Simulation summary

vacant O site near the boundary between non-crystalline Al2O3 and non-crystalline InGaZnO4, distance from interface 1 into the amorphous InGaZnO4: 0.2 Å by r²SCAN (remark: one site in one model; shallow levels aren't counted; a lower structure may be missing) → most stable charge state over the full E_F range of the a-InGaZnO4 bandgap 2 e
(Sn_Ga + F) near the a-SiO2/a-InGaZnO4 interface (model 2), distance from interface 1 into the amorphous InGaZnO4: 6.3 Å by r²SCAN (remark: one site in one model; shallow levels aren't counted; includes a wider rearrangement of the stack) → most stable charge state over the full E_F range of the a-InGaZnO4 bandgap 0.00 e
Sn replacing Ga, plus added H, near the interface of an amorphous HfO2 layer on amorphous InGaZnO4, distance from interface 1 into the amorphous InGaZnO4: 2.9 Å by HISS (remark: one site in one model; shallow levels aren't counted) → most stable charge state over the full E_F range of the a-InGaZnO4 bandgap 2 e